## low-density amorphous InGaZnO4 (5.24 g/cm³), In atom (bonded to 5 O at 2.11 to 2.18 Å), pristine, quenched model 8
HSE06 on r²SCAN geometries results
remark: such values missed their lab check, which had only other elements; a learned potential made the glass
¹¹⁵In NMR quadrupolar coupling parameter C_Q: 266 MHz